DFT results

| crystal | symmetry | system | method | result |
|---|---|---|---|---|
| orthorhombic molybdenum oxide MoO<sub>3</sub> | Cmcm | under uniaxial strain of +0.5% in the [010] direction | r2SCAN+rVV10 | largest Mo–ligand distance in the first coordination shell 1.669 Å; mean lateral strain ε<sub>lat</sub> -0.030 % |
| MnP-type MoAs | - | biaxially strained by -1% in the (001) plane | r2SCAN | largest Mo–ligand distance in the first coordination shell 2.686 Å; strain along the (001) plane normal 0.870 % |